Calculated properties

compound	space group	case	functional	remark	result
FeLaO₃	No. 62	+0.75% biaxial strain parallel to (010)	DFT (PBEsol)	-	longest distance from Fe to its first shell of neighbours 1.947 Å; strain normal to the (010) plane -0.631 %
Zn₂AsBr	No. 160	-	PET-OMat-S (machine-learned potential)	doubtful: it relaxed to a cell whose proportions differ from the given one's by over 8%	volume 29 Å³/atom